Calculated properties

With DFT-LDA, we obtain for a neutral vacant Sn site (Va$_\text{Sn}$) in WSnO$_{4}$ [#109] (simulation box of 24 atoms) a D(E) averaged from about 0.4 eV below to about 0.4 eV above E$_{F}$ of 0.398 states/eV per atom.
With DFT (PBEsol), we obtain for WNb$_{2}$HfO$_{8}$ [#47] a D(E) averaged from about 0.4 eV below to about 0.4 eV above E$_{F}$ of 0.478 states/eV per atom.
Calculations on a neutral vacant Nb site (Va$_\text{Nb}$) in MoNbSSe$_{3}$ [#156] (simulation box of 24 atoms) with optB88-vdW yield a D(E) averaged from about 0.4 eV below to about 0.4 eV above E$_{F}$ of 0.250 states/eV per atom.
Calculations on Br replacing S (Br$_\text{S}$) in stannite SnMnCu$_{2}$S$_{4}$ [#121] (25% Br doping) with DFT (PBE) yield a D(E) averaged from about 0.4 eV below to about 0.4 eV above E$_{F}$ of 0.286 states/eV per atom, a spin polarization near E$_{F}$ of 43.44 %, a net spin magnetisation per cell of 4.106 Bohr magnetons and a maximum site-projected spin moment of 3.764 Bohr magnetons.
Calculations on an isolated sheet of FeMnP$_{2}$Te$_{6}$ with DFT-LDA yield a D(E) averaged from about 0.4 eV below to about 0.4 eV above E$_{F}$ of 0.730 states/eV per atom, a spin polarization near E$_{F}$ of -25.69 % and a maximum site-projected spin moment of 2.622 Bohr magnetons.
Calculations on zinc-blende SnGe with DFT (PBEsol) yield a D(E) averaged from about 0.4 eV below to about 0.4 eV above E$_{F}$ of 0.059 states/eV per atom.
Calculations on NbWO$_{4}$ [#113] with r2SCAN meta-GGA yield a D(E) averaged from about 0.4 eV below to about 0.4 eV above E$_{F}$ of 0.348 states/eV per atom.
Calculations on Zr substituting for Y (10-fold site) in Y5Ir3 [P4/ncc] (1 in 20) with r2SCAN meta-GGA yield a D(E) averaged from about 0.4 eV below to about 0.4 eV above E$_{F}$ of 0.653 states/eV per atom.
With DFT (PBE), we obtain for Ga replacing Pd (Ga$_\text{Pd}$) in AuPd [#129] (1-in-16 replacement) (remark: doubtful) a D(E) averaged from about 0.4 eV below to about 0.4 eV above E$_{F}$ of 0.634 states/eV per atom.
With GFN1-xTB (tight binding), we obtain for MoNbSe$_{4}$ [#187] (remark: doubtful: it relaxed to a cell whose proportions differ from the given one's by over 8%) a D(E) averaged from about 0.4 eV below to about 0.4 eV above E$_{F}$ of 0.555 states/eV per atom.
With DFT (PBEsol), we obtain for Mn replacing Re (Mn$_\text{Re}$) in ReW$_{6}$ [#2] (1-in-4 replacement) a D(E) averaged from about 0.4 eV below to about 0.4 eV above E$_{F}$ of 0.601 states/eV per atom, a spin polarization near E$_{F}$ of 8.42 %, a net spin magnetisation per cell of 2.688 Bohr magnetons and a maximum site-projected spin moment of 2.450 Bohr magnetons.
Calculations on Se replacing Br (Se$_\text{Br}$) in vacancy-ordered double perovskite OsK$_{2}$Br$_{6}$ (1-in-24 replacement) with DFT (PBEsol) (remark: doubtful: the result may have an error that comes from the set-up or the analysis) yield a D(E) averaged from about 0.4 eV below to about 0.4 eV above E$_{F}$ of 0.448 states/eV per atom.